{"formula": "Ta21Se4S3", "sg": "#8", "xc": "r²SCAN", "heat of formation [eV atom⁻¹]": -0.38}
{"formula": "CuLiO2", "sg": "#141", "xc": "r2SCAN+U+rVV10", "net magnetization [μB per atom]": 0.00}
{"formula": "BiPb2Te3I", "sg": "#160", "xc": "r2SCAN+rVV10", "shear modulus μ [GPa]": 14, "modulus of elasticity [GPa]": 35.5}
{"formula": "SiS", "sg": "Cmcm", "xc": "r2SCAN+rVV10", "net magnetization [μB per atom]": 0.00}
{"formula": "TaN", "sg": "#194", "xc": "PBEsol", "heat of formation [eV atom⁻¹]": -1.25, "lab value": "TaN (phase not stated): formation enthalpy -58.2 kcal/mol (298 K)"}
{"formula": "NaHfS2", "sg": "P63/mmc", "case": "(0001) surface", "xc": "r²SCAN", "surface energy σ [J m⁻²]": 0.59}
{"formula": "Ga2Ru4CsSb2", "sg": "#123", "xc": "PBEsol", "K0 [GPa]": 55}
{"formula": "Nb2SnO6", "sg": "#146", "xc": "r²SCAN", "shear modulus μ [GPa]": 15, "modulus of elasticity [GPa]": 40}
{"formula": "LaBi7S16", "sg": "Cm", "case": "no spin", "xc": "vdW-DF-cx", "atomic volume [Å3/atom]": 23.7}
{"formula": "PtFe4Zn11I32", "sg": "#1", "xc": "r2SCAN+rVV10", "largest atomic magnetic moment [μB]": 3.43, "volume magnetization μ0M [T]": 0.00, "energy gain of the FM state over the most stable alternative spin configuration [meV per magnetic atom]": -30}
{"formula": "LiTeOF5", "sg": "#1", "xc": "r2SCAN+rVV10", "net magnetization [μB per atom]": 0.00}
{"formula": "Mn5Ge4O18", "sg": "C2/m", "xc": "r²SCAN", "K0 [GPa]": 131}
{"formula": "Au3Ti3C2", "sg": "#166", "xc": "r²SCAN", "heat of formation [eV atom⁻¹]": -0.68}
{"formula": "hexagonal NbSi2", "case": "temperature: 1600", "xc": "PET-MAD, by classical dynamics", "mean CLTE, 300 K to 1600 K (MD, universal potential) [ppm/K]": 10.9}
{"formula": "InPb2Te2Br", "sg": "#71", "xc": "r2SCAN+rVV10", "shear modulus μ [GPa]": 15, "modulus of elasticity [GPa]": 39}
{"formula": "tetragonal gamma-AlLiO2", "xc": "DD-r2SCANH", "calculated Eg [eV]": 8.89}